Calculated properties

Fe5Rh [#12]
functional: DFT-PBEsol
bulk modulus: 192 GPa

Y6SbO12 [R-3]
functional: SevenNet-l3i5 (machine-learned potential)
bulk modulus: 142 GPa

Bi2STeI2 [P3m1]
functional: optPBE-vdW
bulk modulus: 18 GPa

KTlLi3I5 [#8]
functional: MACE-MPA-0 (machine-learned potential)
bulk modulus: 11 GPa

ZrSn2S3Se3 [#156]
functional: HSE06+D3(BJ)
bulk modulus: 42 GPa

ordered InCl0.4Br0.6 [#12]
functional: DFT-PBEsol
bulk modulus: 21 GPa

NbSe2IBr [#2]
functional: rVV10
bulk modulus: 27 GPa

Ta5Nb3Se4 [I4mm]
functional: rVV10
bulk modulus: 77 GPa

Mg6CdO7 [#139]
functional: DFT-PBEsol
bulk modulus: 155 GPa

Hg2AtBr3 [#8]
functional: PET-MAD-S 1.6+D3(BJ) (machine-learned potential)
bulk modulus: 10 GPa

MgIn2GeN4 [I-42m]
functional: DFT-PBEsol
bulk modulus: 144 GPa

Sr2YAuO6 [Fm-3m]
functional: MACE-MPA-0 (machine-learned potential)
bulk modulus: 133 GPa

MgZn3Se4 [P-43m]
functional: hybrid DFT (HSE06)
bulk modulus: 59 GPa

LiAu2ZnAl [#156]
functional: SevenNet-0 (machine-learned potential)
bulk modulus: 72 GPa

Cu2ScInW4O16 [#5]
functional: SevenNet-0+D3(BJ) (machine-learned potential)
bulk modulus: 126 GPa

W3Si5Ge [#5]
functional: DFT-PBEsol
bulk modulus: 226 GPa

BaAu2P4 [I4/mmm]
functional: MACE-MPA-0 (machine-learned potential)
bulk modulus: 73 GPa

Mo6AlGe [#200]
functional: DFT (LDA)
bulk modulus: 265 GPa

TiV4W [F-43m]
functional: DFT-PBEsol
bulk modulus: 207 GPa

Zn4Si [#229]
functional: PET-MAD-S 1.6 (machine-learned potential)
bulk modulus: 71 GPa

VAsO5 [#129]
functional: PBEsol+U+D3(BJ)-ATM
bulk modulus: 64 GPa

ordered AgGa0.5Al0.5Se2 [#82]
functional: PET-OMat-S+D3(BJ) (machine-learned potential)
bulk modulus: 58 GPa

BaCdBiH [P3m1]
functional: MACE-MPA-0 (machine-learned potential)
bulk modulus: 32 GPa

HfPdCu4 [F-43m]
functional: DFT-PBEsol
bulk modulus: 180 GPa